Compound  Symmetry  System  Theory  Result
orthorhombic GeO  No. 36  at p = 2 GPa  LDA  directional harmonic mean hole mass ⟨1/mh*⟩⁻¹ 1.024 m₀
rhombohedral Al₄C₃  -  under biaxial strain of +3% in the (0001) plane, other dimensions fixed  PET-OMAD-S (machine-learned potential)  ΔE vs. the undeformed cell 26.27 meV atom⁻¹; ⟨σ∥⟩ (tension positive) 11.39 GPa
Ca2TiFeO6  P4/mmm  -  PBEsol  a-axis lattice constant 5.291 Å; c lattice constant 3.819 Å; ρ_calc 4.348 g cm⁻³; mean nearest-neighbour distance 2.017 Å
orthorhombic Ba₃HfO₉Zr₂  No. 25  at the lattice parameters of Ba₃HfTi₂O₉  PBE  mean nearest-neighbour distance 2.208 Å; mean distance between the zirconium site and the 5 closest atoms 2.047 Å